Calculated properties

| Crystal | Symmetry | Case | Functional | Remark | Result |
|---|---|---|---|---|---|
| KLiCu2Cl4 | I222 | (001) surface, 16.0 Å film | HISS | - | VBM depth below vacuum 6.8 eV |
| tetragonal Zr₅In₂Sn | I4/mcm, no. 140 | lead-for-indium substitution, 1/8 substitution | r2SCAN+rVV10 | - | substitution energy -0.2 eV |
| monoclinic Ni₆Sn₇Bi | Pm, no. 6 | lead-for-tin substitution (site 5 of 7), 1/14 substitution | DFT-HSE06 | - | substitution energy 0.6 eV |
| orthorhombic Mn₃Ir₃Co₃Pb₂Si | Imm2, no. 44 | - | MACE-MPA-0 (machine-learned potential) | doubtful: it relaxed to a cell whose proportions differ from the given one's by over 8% | V/N 15 Å³/atom |
| tetragonal AuAg₂S₂ | I4/mmm, no. 139 | - | DFT-PBEsol | - | E_form 0.0 eV atom⁻¹ |
| monoclinic Au₂SiO₃ | Cc, no. 9 | - | DFT-PBEsol | - | median photon energy hν for optical transitions 5.503 eV |
| monoclinic SrCF | C2/m, no. 12 | - | vdW-DF3-opt1 | - | calculated direct gap Eg,dir 3.724 eV |
| tetragonal Rb₂NiBr₅ | I4mm, no. 107 | (100) surface plane, 18.6 Å thick | r2SCAN+rVV10 | - | net magnetization 0.1 μ_B/atom |
| orthorhombic Sc₆Ru₅Ag | Immm, no. 71 | - | DFT-r2SCAN | - | cell length a 4.572 Å; b 6.485 Å; c-axis lattice parameter 13.62 Å; density 7.261 g/cc; ⟨dNN⟩ 2.750 Å; shortest interatomic distance 2.738 Å |
| Y4ZnGa3 | Imm2 | (010) surface, 10.7 Å film | r2SCAN+SOC | - | density of states within about 0.2 eV of the Fermi energy 0.942 states/eV per atom |
| Ge₉C | - | (010) film, ~8 Å thick | DFT-PBEsol | - | cell length a 9.452 Å; b 12.75 Å; ⟨dNN⟩ 2.252 Å; z_max − z_min of the atomic positions 6.985 Å |
| ScPd2AgGa2 | P-3m1 | - | OFR2 | - | density of states within about 0.2 eV of the Fermi energy 0.421 states/eV per atom |